First-principles data

Q: What does MACE-MPA-0 (machine-learned potential) give for Co2Cu (space group I4/mmm)?
A: The lowest zone-centre optic mode frequency (negative when imaginary) is 148.9 cm⁻¹.